Compound, Space group, System, Theory, ε∞ (isotropic average), Polarization-averaged long-wavelength refractive index
Mg5BaP4, #164, "uniaxial [1-100] strain of +2.25%, laterally clamped", r²SCAN+D4, 7.684, 2.772